When one Ar atom in densified amorphous SiO2 network (single-cell bottleneck in a ring containing 9 silicon and 9 oxygen atoms, center-to-nearest-atom distance 1.99 Å in the pristine glass, closest approach 2.54 Å between Ar and O) is calculated with r2SCAN on r2SCAN+rVV10 geometries (remark: not checked against measurements; the glass is a bond-switching model), the permeation energy barrier ΔE_perm (top of the easiest pathway through the glass, with the free gas as zero) is 2.48 eV and the overall diffusion barrier along the optimal minimum-energy path (MEP) through the glass, referenced to the lowest-energy site is 2.19 eV.

When EtSH/Mo(110) (clean surface) (coverage 0.89 per nm², reacted: split into C2H5S (on Mo) and H (on Mo), 1 S-H bond opened) is calculated with rev-vdW-DF2 (remark: the same calculation in r2SCAN+rVV10 missed its lab check; other products may be lower), the E_ads for reactive adsorption from the gas phase (negative if exothermic) is -3.35 eV.

When a silicon–nitrogen defect pair (Si_{Hf}–N_{i}) in monoclinic HfO2 in P2_1/c (charge +1, C1 symmetry, local vibrational mode: the 3rd highest of 4, mainly a stretch of O-Si) is calculated with DFT (r2SCAN) (remark: its lab check passed, but had no case like this), the harmonic vibrational frequency is 885 cm⁻¹, the harmonic wavenumber after ¹⁴N → ¹⁵N isotopic substitution at the defect N atom is 884 cm⁻¹, the harmonic wavenumber for ²⁸Si → ³⁰Si isotopic substitution at the Si atom of the defect is 880 cm⁻¹ and the harmonic frequency ω with an O atom 1.64 Å away from the defect's Si labeled as ¹⁸O instead of ¹⁶O is 859 cm⁻¹.

When the etch step *Zn + *OH + HF(g) → *Zn-F + H2O(g) (HF turning OH into H2O, with its F going to Zn; once the site has reacted with 1 HF) on clean a-InGaZnO4 (lateral cell area of 1.16 nm²) is calculated with rev-vdW-DF2//r2SCAN+rVV10 (remark: not checked against measurements; a barrierless path may exist; one patch of a glass that a learned potential made; the saddle may be that of another motion), the activation energy barrier, intermediate as reference is 0.28 eV and the transition state energy with respect to the separated reactants is 0.06 eV.

We ran optB88-vdW//r2SCAN+rVV10 on the reaction [CH3O3S]* + Hf(NMe2)4 → NMe2* + [CH3O3S]Hf(NMe2)3* (Hf(NMe2)4 = tetrakis(dimethylamido)hafnium) at a full inhibitor layer of methanesulfonic acid (bound by MeSO3H → CH3SO3* + ½ H2; 5.7 per nm²), less one molecule per cell, on bare Ru(0001) (1.57 nm² cell) (remark: not checked against measurements) and found that its ETS relative to the separated reactants is 0.62 eV and its barrier height measured from the adsorbed state is 2.18 eV.

We ran rev-vdW-DF2 on scission of SiHF3* into SiHF2* and F* on the (100) face of the δ phase of Ni2Si terminated by Ni (axes b < a < c) (remark: it probably has a faster way to split) and found that its transition-state Si–F bond length for the bond being broken is 1.88 angstrom, its TS imaginary mode frequency with a frozen slab (absolute value) is 144 cm⁻¹, its net QTAIM charge on the adsorbate in the transition state is -0.48 e and its zero-point energy correction to the forward activation energy is -0.04 eV.

We ran transition-state theory on RPBE//r2SCAN+rVV10 on the reaction SiH3CH3(g) → SiH2CH3* + H* (dissociative adsorption) at two neighbouring top atoms (bare Si and bare Si) on Si(111) surface with its remaining dangling bonds terminated by H (1.15 nm² slab cell) (remark: r2SCAN+rVV10 missed its lab check on barriers) and found that its lg(r/s⁻¹) per free surface site, gas → TS, 1 Torr, 400 °C is 0.2, its lg(r/s⁻¹) per free surface site, gas → TS, 1 Torr, 600 °C is 0.6, its lg(r/s⁻¹) per free surface site, gas → TS, 1 Torr, 800 °C is 1.0 and its lg(r/s⁻¹) per free surface site, gas → TS, 1 Torr, 1000 °C is 1.2.

When aluminum-site silver (Ag_{Al}) in cubic NiAl in Pm-3m is calculated with DFT (r2SCAN) (remark: not checked against measurements), the relative formation energy of Ag (most stable site = 0) under extreme Ni-rich conditions, at which a native defect forms at no energy cost is 0.00 eV, the relative formation energy of Ag (most stable site = 0) under extreme Al-rich conditions, at which a native defect forms at no energy cost is 0.92 eV and the defect formation energy relative to the lowest-energy Ag site, with chemical potentials halfway between their extremes is 0.00 eV.